SrO in P63/mmc | LDA | lowest zone-center optical phonon frequency (negative if imaginary): 125.3 cm-1
rhombohedral AlBP2 in R3m, #160 | B3LYP | theoretical band gap E_g: 1.93 eV
tetragonal HgCuAgSiSe4 in I-4, #82 | HSE06 | enthalpy of formation: -0.39 eV/atom
trigonal V3WN4 in P3m1, #156 | PET-OMat-S (machine-learned potential) (remark: without LO-TO splitting) | highest-frequency Γ mode without LO–TO splitting: 711 cm-1
orthorhombic MgCs2I3Br in Immm, #71 | PBEsol | Voigt–Reuss–Hill shear modulus: 5.65 GPa | VRH-averaged elastic modulus E: 15.00 GPa | highest Γ-point phonon frequency of the simulation cell: 186.6 cm-1 | energy of mixing ΔE_mix (reference states: Cs2MgBr4 and Cs2MgI4, both in space group I4/mmm): -5.067 meV atom⁻¹ | Hill-averaged Poisson ratio: 0.328 | isotropic aggregate V_P: 2.274 km s⁻¹
tetragonal Pb2SSe in I4_1/amd, #141, at a pressure of 2 GPa | HSE06 | volume: 27.0 Å³ per atom
tetragonal V2HfCN2 in I4mm, #107 | HSE12s+SOC | electronic DOS in a window of about ±0.2 eV centered on the Fermi energy: 0.335 states/eV per atom
orthorhombic CdLi2Cl2Br2 in Cmmm, #65 | PBEsol | volume: 22.0 Å³ per atom
rhombohedral BiLaO3 in R-3, #148, at a pressure of 2 GPa | r2SCAN | volume: 16.7 Å³ per atom
trigonal Li2H6PtO6 in P-3, #147, (0001) plane strained biaxially by -0.75% | r2SCAN+D3(BJ) (remark: without LO-TO splitting) | highest-frequency Γ mode without LO–TO splitting: 3568 cm-1
monoclinic gallium tantalate in C2/m, #12 | PBEsol (remark: without LO-TO splitting) | highest-frequency Γ mode without LO–TO splitting: 922 cm-1
orthorhombic TiHf2N in Immm, #71 | PBEsol | K_0: 165 GPa
rhombohedral SnMg2GeO6 in R3, #146 | r2SCAN+D3(BJ) (remark: doubtful: it includes the strain energy of another functional's geometry) | enthalpy of formation: -2.37 eV/atom
orthorhombic Ag2Ir2CaBa3N2 in Fmmm, #69 | MACE-MPA-0 (machine-learned potential) | polycrystalline shear wave velocity: 1.772 km s⁻¹ | θ_D^el: 200.8 K
tetragonal Bi2Ca5O2 in P4/mmm, #123 | PBEsol | enthalpy of formation: -1.84 eV/atom
trigonal Mg3Pb3Se5Te in P3m1, #156, fixed Cd3Mg3Se5Te cell | r2SCAN | lowest zone-center optical phonon frequency (negative if imaginary): -39.00 cm-1